Compound; Symmetry; Functional; Elastic shear modulus [GPa]; Tensile modulus [GPa]; Poisson's ratio ν; Mass density [g/cm³]; Bulk modulus [GPa]; A^U
Ta2Mo5; #166; r²SCAN; 112; 293; 0.31; 12.3; 255; 0.32
Ba2SeF2; #139; r2SCAN+rVV10; 22.3; 58.1; 0.30; 5.42; 48.9; 0.47
LaTaIr2Al; #119; r²SCAN; 19.4; 55.9; 0.44; 12.2; 156; 0.75
Hf4C3N; #221; r²SCAN; 207; 489; 0.18; 12.9; 257; 0.01